Simulation summary

- orthorhombic Ni2Si: r2SCAN 1D u_rms(Ni) at 298 K 0.074 Å, 1D u_rms(Si) at 298 K 0.076 Å
- strontium selenide Sr6Se5 (C2/m, #12): r2SCAN + spin-orbit coupling (remark: The undoped crystal's own electrons and holes change the coefficient by 10 μV/K or more up to 10¹⁸ per cm³ at 300 K, up to 10²⁰ at 600 K and up to 10²⁰ at 900 K, and the second set's often at heavier doping and lower temperature too. Those values, of which some even have their sign reversed, hang on the gap, and on giving electrons and holes the same relaxation time. r2SCAN usually makes a gap too narrow. HSE06 gives these bands a gap of 0.71 eV) intrinsic S at room temperature -561 μV K⁻¹, intrinsic S at 600 K -337 μV K⁻¹, intrinsic S at 900 K -261 μV K⁻¹